First-principles data

Ti3Ir2Zn3 (space group P-62m), neutral Zn interstitial, 24-atom cell, from the pure elements by HSE (remark: doubtful: it includes the strain energy of another functional's geometry) → defect formation enthalpy ΔH_f -0.06 eV
ordered Cs0.5Rb0.5CdP (space group P-3m1), neutral Cd-on-P antisite defect, 24-atom cell, from the pure elements by PET-OMat-S (machine-learned potential) → defect formation enthalpy ΔH_f 1.66 eV
MgScS2 (space group R-3m), neutral S self-interstitial, 28-atom cell, from the pure elements by DFT-LDA (remark: doubtful: it includes the strain energy of another functional's geometry) → defect formation enthalpy ΔH_f 0.85 eV
Mg3Au12In (space group P4/mmm), neutral Au-on-Mg antisite defect (site 1 of 2), 32-atom cell, from the pure elements by GGA-PBEsol → defect formation enthalpy ΔH_f 1.58 eV
H4FeO2Br2 (space group C2/m), neutral O vacancy, 36-atom cell, from the pure elements by r²SCAN+rVV10 (remark: doubtful: it includes the strain energy of another functional's geometry) → defect formation enthalpy ΔH_f 3.32 eV
ScHf2Zr4Ti (space group P4/mmm), neutral Ti-on-Sc antisite defect, 32-atom cell, from the pure elements by HSE (remark: doubtful: it includes the strain energy of another functional's geometry) → defect formation enthalpy ΔH_f 0.11 eV
InHBr (space group C2/m), neutral In self-interstitial, 36-atom cell, from the pure elements by r²SCAN (remark: doubtful: it includes the strain energy of another functional's geometry) → defect formation enthalpy ΔH_f 1.24 eV
Sc3FeC3 (space group Cmcm), neutral Fe vacancy, 28-atom cell, from the pure elements by BEEF-vdW (remark: doubtful: it includes the strain energy of another functional's geometry) → defect formation enthalpy ΔH_f 4.32 eV
TlZnCl3 (space group C2/m), neutral Cl vacancy (1-fold site), 30-atom cell, from the pure elements by DFT-LDA (remark: doubtful: it includes the strain energy of another functional's geometry) → defect formation enthalpy ΔH_f 3.78 eV
ordered Hf0.5Ti0.5C (space group P4/nmm), neutral Hf vacancy, 32-atom cell, from the pure elements by r²SCAN → defect formation enthalpy ΔH_f 9.55 eV
ordered Cd0.6Hg0.4S0.8Te0.2 (space group Imm2), neutral Te-on-Hg antisite defect (next to 4 S), 30-atom cell, from the pure elements by DFT-LDA (remark: doubtful: it includes the strain energy of another functional's geometry) → defect formation enthalpy ΔH_f 2.24 eV
Sr2Pd3InSn4 (space group P-4m2), neutral In interstitial, 30-atom cell, from the pure elements by BEEF-vdW (remark: doubtful: it includes the strain energy of another functional's geometry) → defect formation enthalpy ΔH_f 1.46 eV
ordered HfSnS3.5Se0.5 (space group P3m1), neutral Sn vacancy (next to 3 S and 3 Se), 36-atom cell, from the pure elements by TPSS (remark: doubtful: it includes the strain energy of another functional's geometry) → defect formation enthalpy ΔH_f 2.68 eV
Sc3Pd2NiSn3 (space group P-62m), neutral Sc self-interstitial, 27-atom cell, from the pure elements by GGA-PBEsol → defect formation enthalpy ΔH_f 3.34 eV
Mg3CdZn2S6 (space group R3m), neutral Zn vacancy (site 2 of 2), 48-atom cell, from the pure elements by HSE (remark: doubtful: it includes the strain energy of another functional's geometry) → defect formation enthalpy ΔH_f 4.89 eV
HfSn3O8 (space group Immm), neutral O vacancy (site 1 of 3), 24-atom cell, from the pure elements by mBEEF → defect formation enthalpy ΔH_f 4.71 eV
AuSn2Sb (space group R3m), neutral Au vacancy, 28-atom cell, from the pure elements by HSE (remark: doubtful: it includes the strain energy of another functional's geometry) → defect formation enthalpy ΔH_f 0.47 eV
Ti2Ru3Ga (space group P-3m1), neutral Ti-on-Ru antisite (next to 1 Ga, 6 Ru and 7 Ti), 36-atom cell, from the pure elements by r²SCAN+SOC (remark: doubtful: it includes the strain energy of another functional's geometry) → defect formation enthalpy ΔH_f 1.12 eV
Mg3In2SnO8 (space group Cm), neutral Mg vacancy (site 1 of 3), 28-atom cell, from the pure elements by r²SCAN+D3(BJ)-ATM → defect formation enthalpy ΔH_f 9.11 eV
ordered In0.2Ga0.8As0.2Sb0.8 (space group R3m), neutral Ga self-interstitial, 30-atom cell, from the pure elements by r²SCAN+SOC (remark: doubtful: it includes the strain energy of another functional's geometry) → defect formation enthalpy ΔH_f 1.99 eV
ordered Sn0.5Ge0.25Si0.25 (space group P63mc), neutral Si-on-Sn antisite defect (next to 1 Si and 3 Sn), 32-atom cell, from the pure elements by revTPSS (remark: doubtful: it includes the strain energy of another functional's geometry) → defect formation enthalpy ΔH_f -0.06 eV
MgRh2Si (space group Fm-3m), neutral Rh vacancy, 32-atom cell, from the pure elements by OFR2 → defect formation enthalpy ΔH_f 1.15 eV
BeCdSSe (space group P3m1), neutral S vacancy, 36-atom cell, from the pure elements by PET-OMAD-S+D3(BJ) (machine-learned potential) → defect formation enthalpy ΔH_f 3.57 eV
HfPd9Sn2 (space group P4/mmm), neutral Pd vacancy (site 1 of 4), 24-atom cell, from the pure elements by GGA-PBEsol → defect formation enthalpy ΔH_f 2.35 eV